Within DFT-r2SCAN, the point defect Mn_V in C15 V₂Zr (1/16 substitution) is found to have an energy of substitution of -0.90 eV.

The (110) surface plane of SnHfS₄ in Imma (film 10.2 angstroms in thickness) was studied in DFT-PBE, where its E_vac − E_VBM equals 6.20 eV.

The neutral point defect Pt_Pd in PdPtSe₂S₂ in P2₁/c (24-atom supercell, referenced to the pure elements) was studied in SCAN (remark: doubtful: it includes the strain energy of another functional's geometry), where its E_f equals -0.05 eV.

A neutral Ge vacancy in GeSi5 in I-4m2 (30-atom cell) was studied in revPBE, where its theoretical HOMO-LUMO energy gap ΔEHL equals 0.000 eV.